Calculated properties

GGA-PBEsol run on NiAs-type CrTe (P63/mmc), (11-20) surface, 6.1 Å film finished: nearest-neighbor distance averaged over all atoms = 2.677 Å, distance between the top and bottom atomic planes of the slab = 4.157 Å, shortest interatomic distance = 2.659 Å
PBE+D3(BJ) run on CaCdBr4 (P2/m), sheet, 2 layers finished: nearest-neighbor distance averaged over all atoms = 2.824 Å, distance between the outermost atomic planes = 9.556 Å, average interlayer distance d = 6.332 Å
r2SCAN+D3(BJ) run on Bi3SbTe6 (Pm), sheet, 1 layer finished: nearest-neighbor distance averaged over all atoms = 3.054 Å, distance between the outermost atomic planes = 7.529 Å, a = 4.343 Å, unit-cell parameter b = 7.537 Å
GGA-PBE run on orthorhombic Cd₄PbSe₅(1 0 0) (Imm2), 4.4 Å film finished: nearest-neighbor distance averaged over all atoms = 2.630 Å, distance between the top and bottom atomic planes of the slab = 3.143 Å, shortest interatomic distance = 2.597 Å